1. NpBeP [P63/mmc]: r²SCAN number of electrons in occupied 6d states per Np atom 2.5, neptunium 6d band centre (filled states only, Fermi level at zero) -2.98 eV, number of electrons in occupied 5f states per Np atom 4.1, neptunium 5f band centre (filled states only, Fermi level at zero) -0.90 eV, number of electrons in occupied 3p states per P atom 3.4, phosphorus 3p band centre (filled states only, Fermi level at zero) -4.40 eV
2. AsS3Y [Ama2, No. 40]: r2SCAN+rVV10 conduction-band effective mass 0.35 m₀